Crystal, Case, Method, Remark, Result
amorphous In2O3 (a-In2O3), "O atom (bonded to 3 In; 3.61 Å from the defect) at interstitial H (charge -1; as H on metal; nearest metals In at 1.7 Å, In at 3.1 Å, In at 3.1 Å, In at 3.2 Å and In at 3.5 Å)", HSE06 on r2SCAN geometries, such values missed their lab check; a learned potential made the glass; usually not the lowest form at this charge; includes a lasting rearrangement of the glass, quadrupole coupling C_Q of ¹⁷O 5.70 MHz
amorphous In-Ga-Zn-O (In:Ga:Zn = 2:1:3), "Zn atom (bonded to 4 O; 3.62 Å from the defect) at an O vacancy holding one H (charge -1; as H on metal; the missing O was bonded to 2 In and 2 Zn; nearest metals Zn at 1.8 Å, Zn at 1.9 Å, In at 2.4 Å, In at 3.1 Å and Zn at 3.5 Å)", r2SCAN, "not checked against measurements; a learned potential made the glass; the structure isn't a minimum in HSE06; it may ionize in a larger cell; metals trap two of the electrons, and in HSE06 such forms are almost never as stable as charge +1; without the cell's charged background, about 0.2 eV higher per unit of positive charge; with the core hole its sign may differ", initial-state Zn 1s binding-energy shift (relative to its element's mean in the defect-free film) -0.22 eV; initial-state Zn 1s binding-energy shift (relative to the same atom without the defect) 0.15 eV
"single Ir atom adsorbed at an A-type, square-microfaceted step of Hf(0001)", -, PBEsol, -, distance to the nearest Hf atom (at the step's foot) 2.55 Å; magnitude of its Hirshfeld spin moment (at the step's foot) 0.00 μB
"Ru(0001), with a quarter layer of O in hcp hollows (2×2)", "Mo atom (bonded to 4 N, and to O and Ru of the surface) of intact adsorbed Mo(NtBu)2(NMe2)2, coverage 0.57 per nm²", RPBE ΔSCF on r2SCAN+rVV10 geometries, "its lab check passed, but had no case like this; its calibration, in a metal, may not carry over; less sure for a transition metal in a compound", "core-level Mo 3d5/2 binding energy (from the Fermi level, calibrated to one measured line) 229.23 eV"